With r2SCAN meta-GGA, we obtain for FeNi2P2 in C2/m a formation enthalpy of -0.20 eV/atom.

Calculations on tetragonal MgGaSi in P4/nmm with r2SCAN meta-GGA yield a formation enthalpy of 0.11 eV/atom.

With HSE06 hybrid DFT, we obtain for monoclinic Zr(BO$_3$)F in P2$_1$/m a formation enthalpy of -3.20 eV/atom.

Calculations on monoclinic CsSb$_3$Te$_2$ in Cm with r2SCAN meta-GGA yield a formation enthalpy of -0.35 eV/atom.

With GGA-PBEsol, we obtain for cubic MgPt$_2$In in Fm$\bar{3}$m a formation enthalpy of -0.63 eV/atom.

With r2SCAN meta-GGA, we obtain for tetragonal CaPtSi in I4$_1$md a formation enthalpy of -1.05 eV/atom.

With r2SCAN meta-GGA, we obtain for olivine-type Mg$_2$SiS$_4$ a formation enthalpy of -1.33 eV/atom.

With r2SCAN meta-GGA, we obtain for rhombohedral HfWC$_2$ in R$\bar{3}$m a formation enthalpy of -0.50 eV/atom.

With r2SCAN meta-GGA, we obtain for orthorhombic SrLaScO$_4$ in Cmc2$_1$ a formation enthalpy of -3.56 eV/atom.

Calculations on tetragonal LaAcO$_2$F$_2$ in P$\bar{4}$m2 with r2SCAN meta-GGA yield a formation enthalpy of -4.09 eV/atom.

Calculations on Li3PH(BH4) in Cm with r2SCAN+rVV10 yield a formation enthalpy of -0.43 eV/atom.

With r2SCAN meta-GGA, we obtain for tetragonal LaOsN$_2$ in P4/mmm a formation enthalpy of -0.88 eV/atom.